Simulation summary

Formula  Symmetry  Case  Functional  Remark  Surface energy per unit area [J/m^2]
TiCu2(100)  Cmcm, orthorhombic  slab thickness = 3.9 Å  HSE  doubtful: it includes the strain energy of another functional's geometry  1.84
Mn6Ga5Al(010)  Cmmm, orthorhombic  slab thickness = 11.4 Å  GGA-PBEsol  -  1.76
TiAl8(001)  I4/mmm, tetragonal  slab thickness = 7.8 Å  r²SCAN  -  1.32
TaMo2CN2  P-6m2  (11-20) surface, 5.8 Å film  GAM  doubtful: it includes the strain energy of another functional's geometry  2.54
Ca2Cu2Ga  Immm  (100) surface, 6.3 Å film  r2SCAN+D3(BJ)-ATM  -  1.08
ordered Hg0.5Zn0.5S(010)  Pmc2_1, orthorhombic  slab thickness = 20.7 Å  HSE  -  0.22
SrCoSi(100)  P4/nmm, tetragonal  slab thickness = 3.9 Å  GGA-PBEsol  -  1.21
TiVO4(010)  Imm2, orthorhombic  slab thickness = 7.5 Å  GGA-PBEsol  -  0.57
Ni3Ga2Al(110)  P4/mmm, tetragonal  slab thickness = 6.1 Å  GGA-PBEsol  -  1.47
Ga2AlSb3(10-10)  P6_3mc, hexagonal  slab thickness = 11.2 Å  HISS+SOC  doubtful: it includes the strain energy of another functional's geometry  0.55
Ca2MgPAs(110)  Cmc2_1, orthorhombic  slab thickness = 12.2 Å  HSE  -  1.09
NiAsO4(110)  I4_1md, tetragonal  slab thickness = 13.2 Å  GGA-PBEsol  -  0.73
NbP2  C2/m  (010) surface, 8.1 Å film  vdW-DF3-opt2  doubtful: it includes the strain energy of another functional's geometry  2.12
ordered NiGe0.5Si0.5(010)  Pmc2_1, orthorhombic  slab thickness = 11.3 Å  r²SCAN  -  2.17
Rh3In4(0001)  R-3m, rhombohedral  slab thickness = 7.2 Å  PET-OMAD-S (machine-learned potential)  -  1.07
Li2O  P42/mnm  (101) surface, 12.4 Å film  GGA-PBEsol  -  0.87
CsNiCl3-type rubidium cobalt trichloride(11-20)  -  slab thickness = 10.4 Å  HSE  doubtful: the reference from which the result counts may be unsound  0.11
Ti5Ni7(10-10)  P-3m1, trigonal  slab thickness = 12.4 Å  r2SCAN+rVV10  doubtful: it includes the strain energy of another functional's geometry  2.57
ilmenite-type magnesium metagermanate(10-11)  -  slab thickness = 12.3 Å  GGA-PBEsol  -  1.70
Pd3Ag8(100)  C2/m, monoclinic  slab thickness = 8.6 Å  r²SCAN  -  1.24
SrRh2Sn2(101)  I4/mmm, tetragonal  slab thickness = 12.3 Å  r2SCAN+SOC  -  1.20
ScNiC2(100)  P4/nmm, tetragonal  slab thickness = 8.3 Å  r²SCAN  -  2.20
Y6AlTe2(10-10)  P-62m, hexagonal  slab thickness = 21.3 Å  PET-OMat-S (machine-learned potential)  -  0.58
ZrAg2(100)  I4/mmm, tetragonal  slab thickness = 7.0 Å  HSEsol  doubtful: it includes the strain energy of another functional's geometry  1.85